monoclinic C₆H₄F₂ in #14
functional: r2SCAN+rVV10
mh* (13° from c*): 3.6 m_e
mh* (13° from a): 8.7 m_e
b-axis hole effective mass: 10 m_e

orthorhombic Rb₄Au₂BiSb in #38
functional: r2SCAN+rVV10
hole effective mass along [001]: 1.4 m_e
b-axis hole effective mass: 2.7 m_e
hole eff. mass (a direction): 2.8 m_e

tetragonal NaMnP in #129
functional: r2SCAN
hole eff. mass (ab plane): 0.55 m_e
hole effective mass along [001]: 19 m_e

hexagonal C₉H₉BN₆O₃ in #176
functional: r2SCAN+rVV10
hole eff. mass (ab plane): 5.0 m_e
hole effective mass along [001]: 2.6 m_e

Ba2NiPtO6 in P-3m1
functional: r2SCAN+U
hole eff. mass (ab plane): 4.8 m_e
hole effective mass along [001]: 3.6 m_e

rhombohedral AlRhF₆ in #148
functional: r2SCAN
hole eff. mass (ab plane): 12 m_e
hole effective mass along [001]: 7.0 m_e

Ca2Ta2O7 in Cmcm
functional: r2SCAN
hole effective mass along [001]: 1.2 m_e
b-axis hole effective mass: 15 m_e

tetragonal Rb₃CrF₇ in #127
functional: r2SCAN+U
hole eff. mass (ab plane): 6.5 m_e
hole effective mass along [001]: 5.3 m_e